compound & symmetry & system & theory & mean nearest-neighbor separation [angstrom] & average distance from the Ti site to its 4 nearest neighbors [angstrom] \\
\hline
tetragonal titanium dioxide & I$\bar{4}$, no. 82 & cell parameters taken from GeO$_2$ & PBEsol & 1.790 & 1.796 \\